reaction Ru(tmm)* → Ru(CH2C(CH)CH2)* + H* on Ru(0001), tmm: trimethylenemethane; harmonic transition-state theory on optB88-vdW//rev-vdW-DF2 (remark: the same calculation in rev-vdW-DF2 missed its lab check on barriers); log10 of the rate constant of the forward reaction in s⁻¹ at 200 °C: 9.2; log10 of the rate constant of the forward reaction in s⁻¹ at 300 °C: 9.9; log10 of the rate constant of the forward reaction in s⁻¹ at 400 °C: 10.4; log10 of the site-normalized backward rate constant in s⁻¹ at unit coverages, 300 °C: 6.0
substitutional H on an O site in amorphous gallium zinc oxide (Ga/Zn = 1/5), average over sites; DD-PBE0 (remark: a learned potential made the glass; not checked against measurements); energy of reaction per H for incorporation of H from H2 gas into the vacancy, q = 0 before and +1 after filling, EF at CBM (negative = exothermic): 0.17 eV; energy of reaction per H for incorporation of H from H2 gas into the vacancy, q = +2 before and +1 after filling, EF at CBM (negative = exothermic): -1.60 eV
hydrogenated a-SiCN containing 21 atom % H (Si46N32C26H28 supercell), reaction Si-H + HF → Si-F + H2 of one molecule with one Si-H bond, at one 1.49 Å bond picked for a low transition state, with the attacked Si bonded to 1 H, 1 N and 2 C, and the leaving H to 1 Si, before the molecule comes; r²SCAN+rVV10 (remark: the glass is a bond-switching model); partial charge of the attacked silicon from Bader analysis: 2.78 e; partial charge (Bader) on the leaving H: -0.68 e
amorphous In-Ga-Zn oxide (In:Ga:Zn = 3:1:1), O atom (bonded to 2 In, 1 Ga and 1 Zn at 1.87 to 2.33 Å), defect-free, quenched sample 1; LAK on r²SCAN geometries (remark: such values missed their lab check; a learned potential made the glass); C_Q (e²qQ/h) of ¹⁷O: 3.73 MHz
a-Ga2O3, O atom (of a hydroxyl; neighbours Ga at 1.96 Å (which has 4 O), Ga at 2.15 Å (6 O), Ga at 2.25 Å (5 O); H at 0.979 Å; 0.98 Å from the defect) at interstitial H (charge +1; as a hydroxyl; nearest metals Ga at 2.5 Å, Ga at 2.7 Å, Ga at 2.8 Å, Ga at 2.8 Å and Ga at 2.8 Å); DFT-r2SCAN (remark: such values missed their lab check; a learned potential made the glass); C_Q (e²qQ/h) of ¹⁷O: -5.29 MHz; asymmetry ηQ of the quadrupole coupling tensor: 0.47
gas-phase dissociative electron attachment e⁻ + Se(OMe)2 → Se(OMe) + OCH3⁻; r²SCAN-D4//ωB97X-D3(BJ) (remark: not checked against measurements); Eth (thermochemical, 0 K): 0.85 eV
isolated Rh adatom on the bare InAs(110) surface; transition-state theory on HSE06//r²SCAN+rVV10 with r²SCAN+rVV10's prefactor (remark: the same calculation in r2SCAN+rVV10 missed its lab check on barriers; the adatom is metastable, as it's lower once it enters or rearranges the surface; it lies within the top layers, so is no ordinary adatom); jump rate per path along the easiest diffusion direction at 25 °C: 7500 s⁻¹; jump rate per path along the easiest diffusion direction at 100 °C: 370000 s⁻¹; jump rate per path along the easiest diffusion direction at 250 °C: 3.1e+07 s⁻¹; jump rate per path along the easiest diffusion direction at 400 °C: 3.6e+08 s⁻¹
hydrogen-covered Si(001) with a (2×1) reconstruction, reaction SnCl2(g) + H* → SnHCl2* (insertion in a surface bond) at a surface Ge atom next to Ge, 2.36 nm² supercell; transition-state theory on rev-vdW-DF2//r²SCAN+rVV10 (remark: not checked against measurements); log10 surface reaction rate constant (s⁻¹, from the adsorbed state, 800 °C): 6.7; log10 surface reaction rate constant (s⁻¹, from the adsorbed state, 1000 °C): 7.7
amorphous In2O3, O atom (of a hydroxyl; neighbours In at 2.23 Å (which has 6 O), In at 2.32 Å (6 O), In at 2.33 Å (6 O); H at 0.970 Å; 0.97 Å from the defect) at interstitial H (charge +1; as a hydroxyl; nearest metals In at 2.5 Å, In at 2.6 Å, In at 2.7 Å, In at 2.8 Å and In at 3.0 Å); HSE06 ΔSCF on r²SCAN geometries (remark: a learned potential made the glass; without the cell's charged background, about 0.2 eV higher per unit of positive charge); core-electron binding energy shift ΔCEBE of O 1s from the O mean in the defect-free film: 1.90 eV
monoclinic HfO2 (space group P21/c), Ru on Hf's site, charge 0, spin 1, about C1 symmetry, nucleus: O with 3 Hf at 2.08 to 2.14 Å, 2.68 Å from the atom with the most spin; DD-PBE0 on HSE06 geometries; isotropic ¹⁷O HFCC: -10.1 MHz; ¹⁷O axial hyperfine parameter b with A∥ = a + 2b: -3.88 MHz; ¹⁷O quadrupolar coupling constant CQ: 1.40 MHz; Voronoi spin population of the atom: 0.046 electrons
gaseous PEt2; PBE0-D3(BJ); dipole moment μ: 1.58 D; HOMO eigenvalue: -5.89 eV; calculated E_LUMO − E_HOMO: 3.78 eV; zero-point vibrational correction: 344.2 kJ/mol; S°_298: 353 J/(mol K); strongest IR band position (harmonic): 3121 cm⁻¹
an isolated pair of neutral P and Ge atoms, lowest electronic state found, classical scattering by the repulsive part of the potential, by centre-of-mass energy; scalar-relativistic CCSD(T) (remark: not checked against measurements); cross section for momentum transfer at an energy of 100 eV: 3.27 Å²; cross section for momentum transfer at an energy of 300 eV: 1.89 Å²; cross section for momentum transfer at an energy of 1000 eV: 0.976 Å²; cross section for momentum transfer at an energy of 3000 eV: 0.456 Å²
gas-phase dissociation Mn(MeCp)(CO) → Mn(CO) + MeCp; r²SCAN-D4//ωB97X-D3(BJ) (remark: not checked against measurements; a ligand is only loosely held, with no true bond); ΔE_diss(0 K): 3.84 eV
[Hg(NH3)5]²⁺ complex in water, five-coordinate TBP, S = 0; ωB97M-V/SMD//B3LYP-D4 with no outer waters; lowest Wiberg bond order from Hg to ammonia: 0.14; highest Wiberg bond order from Hg to ammonia: 0.18
tetragonal strontium titanate (space group I4/mcm, No. 140), Mg_Ti defect, charge -1, spin 1/2, about C1 symmetry, nucleus: O with 2 Ti at 1.90 to 2.06 Å and 4 Sr at 2.75 to 2.79 Å, 5.18 Å from the atom with the most spin; DD-PBE0 on HSE06 geometries (remark: this charge is never the stable one; some of the distortion may be the host's own); isotropic ¹⁷O HFCC: -5.05 MHz; ¹⁷O axial hyperfine parameter b with A∥ = a + 2b: -7.19 MHz; Voronoi spin population of the atom: 0.043 electrons
gas-phase reaction VBr4 → VBr3 + Br; a collision-limit estimate on r²SCAN-D4//PBE0-D3(BJ) (remark: not checked against measurements; the program warned about an electronic state); upper limit of log10 k∞ (k∞ in s⁻¹) at 200 °C: -13.0; upper limit of log10 k∞ (k∞ in s⁻¹) at 300 °C: -7.7; upper limit of log10 k∞ (k∞ in s⁻¹) at 400 °C: -4.0